First-principles data

YSc2InAlN5 [Imm2], (010) facet, t_film = 6.9 Å by DFT-r2SCAN -> E_vac − E_VBM 3.9 eV
Cd2AsCl [P3m1], (11-20) facet, t_film = 4.4 Å by DFT-PBEsol -> E_vac − E_VBM 5.6 eV
rock-salt magnesium monoxide, (110) facet, t_film = 10.5 Å by PBE0@PBE -> E_vac − E_VBM 6.4 eV [experimental value: MgO (Fm-3m): ionisation energy 6.7 eV (MIES)]
Al2PAs [P-4m2], (100) surface, 6.0 Å film by DFT-PBE -> specific surface energy 0.8 J/m^2
NbW2Si6 [Fmmm] by DFT-PBE -> computed bandgap 0.0 eV
HgMg2SeTe2 [Imm2], (100) facet, t_film = 9.0 Å by PBEsol+D3 -> computed bandgap 1.7 eV
W2Se3Te [Pmn21], sheet, 2 layers by rev-vdW-DF2 -> computed minimum direct band gap 1.047 eV
zinc-blende aluminium arsenide [F-43m], (110) facet, t_film = 10.1 Å by HSE06@PBE -> computed minimum direct band gap 1.982 eV [experimental value: bulk AlAs (zincblende, F-43m): smallest direct gap 3.14 eV (300 K, transmission)]